Calculated properties

| compound | symmetry | method | conduction-band density of states effective mass [mₑ] | density of states effective mass of holes m_dh [mₑ] | minimum energy separation to the next conduction band for states near the CBM [eV] | lightest principal electron mass [mₑ] | heaviest principal electron mass [mₑ] | energy separation between the CBM and the opposite-spin conduction band edge [eV] |
|---|---|---|---|---|---|---|---|---|
| WZr3N6 | Ia-3, no. 206 | DFT (r2SCAN) | 0.72 | 1.50 | 0.33 | 0.77 | 0.77 | 0.00 |